{"compound": "BaAl2", "space_group": "Imma", "method": "r²SCAN", "bulk elastic modulus [GPa]": 38}
{"compound": "La2CoP", "space_group": "Amm2, orthorhombic", "method": "r²SCAN", "bulk elastic modulus [GPa]": 56}
{"compound": "Na2PtSe2", "space_group": "Cmc21", "method": "r²SCAN", "bulk elastic modulus [GPa]": 37}
{"compound": "SmZn12", "space_group": "I4/mmm, tetragonal", "method": "r²SCAN", "bulk elastic modulus [GPa]": 94}
{"compound": "ScIr2O6", "space_group": "P-31m, trigonal", "method": "r²SCAN", "bulk elastic modulus [GPa]": 186}
{"compound": "TiFeIrGa", "space_group": "F-43m, cubic", "method": "r²SCAN", "bulk elastic modulus [GPa]": 201}
{"compound": "NbCo", "space_group": "Cmcm, orthorhombic", "method": "r²SCAN", "bulk elastic modulus [GPa]": 191}
{"compound": "InHf2(PO4)3", "space_group": "R-3c, rhombohedral", "method": "r²SCAN", "bulk elastic modulus [GPa]": 131}